DFT results

[GLLB-SC] C6H11NO5 (space group P1, No. 1), +1.5% [010] uniaxial strain: calculated smallest direct gap = 7.781 eV
[DD-r2SCANH] LiLuS2 (space group R-3m), -3% biaxial strain in the (0001) plane: calculated smallest direct gap = 4.524 eV
[DFT (LDA)] BeCu2GeS4 (space group I-4, No. 82): calculated smallest direct gap = 1.101 eV
[PBE0-1/3] cadmium(II) telluride (space group R3m, No. 160): calculated smallest direct gap = 2.720 eV, shear modulus (Hill average) = 15.15 GPa, Young's modulus (Hill average) = 40.54 GPa, elastic constant C11 = 63.44 GPa, elastic constant C12 = 33.42 GPa, elastic constant C13 = 27.34 GPa [lab value: CdTe (F-43m): shear modulus = 14 GPa (polycrystal, 298 K), Young's modulus = 37.3 GPa; CdTe (zincblende, F-43m): band gap = 1.43 eV (298 K)]